Computed values

Rb5Fe3Cl12 (Cm) by r2SCAN+U+rVV10 -> magnetic moment 0.00 μB/atom
KInTe2 (I4/mcm) by r2SCAN+rVV10 -> shear modulus 14 GPa, Young's modulus 34.5 GPa
RbTiBr3 (Cmcm) by r2SCAN+rVV10 -> largest atomic moment 1.43 μB, magnetisation 0.00 T, lead of parallel spins over the best other order -148 meV per magnetic atom
Tl<sub>3</sub>TcO<sub>5</sub> (P6<sub>3</sub>mc, no. 186) by r²SCAN -> calculated band gap 1.21 eV